First-principles data

| formula | symmetry | case | method | remark | highest Γ-point phonon frequency [cm-1] |
|---|---|---|---|---|---|
| Al4SbN3 | #4 | - | r2SCAN | without LO-TO splitting | 912 |
| K2AuBr2Cl2 | Cmmm | -1.5% biaxial strain in the (001) plane | HSE06 | without LO-TO splitting | 269 |
| HfIrGe | #187 | - | MACE-MPA-0 (machine-learned potential) | without LO-TO splitting | 214 |
| TlAlPAs | #160 | - | r2SCAN | without LO-TO splitting | 414 |
| NaLuO2 | #194 | uniaxial strain ∥ [1-100]: +1% | r2SCAN | without LO-TO splitting | 516 |
| InGaBAlP4 | #6 | - | MACE-MPA-0 (machine-learned potential) | without LO-TO splitting | 504 |
| Pb4Zr3O10 | I4/mmm | - | MACE-MPA-0 (machine-learned potential) | without LO-TO splitting | 727 |
| CeSnO4 | #123 | -4.5% (001) biaxial strain, out-of-plane dimension fixed | HISS | without LO-TO splitting | 733 |
| CaZnOTe | #186 | - | r2SCAN | without LO-TO splitting | 589 |
| Ga5P4Sb | #160 | - | PBEsol | without LO-TO splitting | 368 |
| NbHfAl | #74 | - | PET-OMat-S (machine-learned potential) | doubtful: it relaxed to a cell whose proportions differ from the given one's by over 8%; without LO-TO splitting | 464 |
| InGa2BP4 | R3m | -0.5% biaxial strain in the (0001) plane | r2SCAN | without LO-TO splitting | 726 |